Calculated properties

We ran r2SCAN on C3 K2 O9 Tl4 (Cm) and found that its density is 5.21 g/cm³, its energy above competing phases is 26 meV/atom and its cohesive energy is 4.68 eV/atom. When Mg2 Pt1 Zr7 (P4/mmm) is calculated with r2SCAN, the density is 6.65 g/cm³, the cohesive energy is 5.08 eV/atom and the states at Fermi level is 0.833 per eV per atom.